DFT results

crystal	symmetry	system	functional	remark	result
monoclinic HfO2	P21/c	interstitial H next to interstitial N, charge +1, spin 1/2, about C1 symmetry, nucleus: O with 3 Hf at 2.05 to 2.16 Å, 2.4 Å from the atom with the most spin	HSE	this charge is never the stable one	isotropic hyperfine parameter a for ¹⁷O -22.3 MHz; ¹⁷O anisotropic HFCC A_aniso (A∥ = A_iso + 2A_aniso) -16.4 MHz; ¹⁷O CQ 0.63 MHz; asymmetry parameter η 0.68; Voronoi atomic spin population ρ 0.093 electrons; s-orbital spin population in the atom's PAW sphere 0.003 electrons
alpha-quartz SiO2	P3221	C on Si's site next to a vacancy of O, charge -1, spin 1/2, about C1 symmetry, nucleus: O with 2 Si at 1.60 to 1.62 Å, 2.81 Å from the atom with the most spin	HSE	-	isotropic hyperfine parameter a for ¹⁷O -10.9 MHz; ¹⁷O anisotropic HFCC A_aniso (A∥ = A_iso + 2A_aniso) -3.11 MHz; ¹⁷O CQ -5.03 MHz; asymmetry parameter η 0.34; Voronoi atomic spin population ρ 0.020 electrons; s-orbital spin population in the atom's PAW sphere 0.001 electrons
sapphire (aluminum(III) oxide)	-	vacancy–hydrogen defect pair (V_{O}–H_{i}), charge 0, spin 1/2, about C1 symmetry, nucleus: O with 4 Al at 1.85 to 1.96 Å, 1.87 Å from the atom with the most spin	DD-PBE0 on HSE06 geometries	this charge is never the stable one	isotropic hyperfine parameter a for ¹⁷O -42.0 MHz; ¹⁷O anisotropic HFCC A_aniso (A∥ = A_iso + 2A_aniso) -3.77 MHz; ¹⁷O CQ 2.34 MHz; Voronoi atomic spin population ρ 0.029 electrons